Computed values

Formula; Symmetry; System; Theory; Remark; Result
Ga8Te4Se3S; P3m1, trigonal; neutral Se-site vacancy (V_{Se}) (site 1 of 3), periodic cell with 48 atoms; r²SCAN+D3(BJ); -; "calculated largest energy gap near the Fermi level 0.500 eV; calculated occupied-unoccupied gap 0.500 eV"
ordered Hf0.25Zr0.75O2; Pmm2, orthorhombic; -; RPBE; -; "calculated largest energy gap near the Fermi level 4.234 eV; calculated occupied-unoccupied gap 4.234 eV"
Ir2Si3; P-3m1, trigonal; Al on the Si site (Al_{Si}) (6-fold site), substitution level 1/18; DFT (PBE); -; density of states N(E) averaged over approximately E_F ± 0.4 eV 0.206 states/eV per atom
ordered Ge1.5Si1.5N4; P-6, hexagonal; -; HSE06@PBE; -; "calculated largest energy gap near the Fermi level 4.766 eV; calculated occupied-unoccupied gap 4.766 eV"
Mg2CdZn3Se6; P31m, trigonal; -; HSE06 hybrid DFT; doubtful: it includes the strain energy of another functional's geometry; mixing energy relative to MgZnSe2 and CdZnSe2 in the P3m1 structure -0.585 meV atom⁻¹
TiWNi4; C2/m, monoclinic; -; DFT (PBEsol); -; formation energy -0.27 eV/atom
Pt3Ge; C2/m, monoclinic; -; DFT (PBE); doubtful; density of states N(E) averaged over approximately E_F ± 0.2 eV 0.232 states/eV per atom
LaCuOSe (lanthanum copper oxyselenide); P4/nmm, tetragonal; (100) slab, t_film = 4.0 Å; HSE06 hybrid DFT; -; ionization energy 4.55 eV